According to rMS-RPBEl, the Sc-Ti-Cu-Ga compound ScTiCu4Ga2 [P4/mmm] has a N(E) within ~0.2 eV of EF of 0.519 states/eV per atom, an electron spin polarization in an energy window around EF of 28.66 % and a maximum atom-resolved spin moment of 0.637 μ_B.

According to r2SCAN, MgGa2Te4 [Ama2] has an enthalpy of formation of -0.6 eV atom⁻¹.

At the r2SCAN level, the Ti-Co-Cu compound Ti5Co6Cu [Immm] (+3% [001] uniaxial strain) shows a first-shell Ti bond distance (max.) of 2.992 Å and a mean transverse strain ε_trans of -1.208 %.

At the r2SCAN level, SbPTe [P4/nmm] (remark: doubtful) shows a N(E) within ~0.2 eV of EF of 0.533 states/eV per atom.